First-principles data

Nb2TaSiGe5 (space group C2), +1.2% biaxial strain in the (001) plane by DFT-HSE06 → calculated E_gap 0.00 eV
Zr3Se5Te (space group R3), -1.5% (0001) biaxial strain by HSE03 → calculated E_gap 0.39 eV